DFT results

Task: estimate the DFT-PBEsol result for Co2 Mn1 Ni2 in C2/m (remark: doubtful: the cell and its end members may not have kept one structure).
Answer: MnNi₄–MnCo₄ mixing energy (I4/m endmembers as reference) 36.28 meV/atom